| crystal | symmetry | method | layer electron affinity [eV] | layer thickness between outermost nuclei [Å] | layer spacing in the crystal [Å] | shortest contact between layers [Å] |
|---|---|---|---|---|---|---|
| Cu(IO₃)₂·2H₂O | P2₁/c | r2SCAN+rVV10 | 5.42 | 6.14 | 6.47 | 1.61 |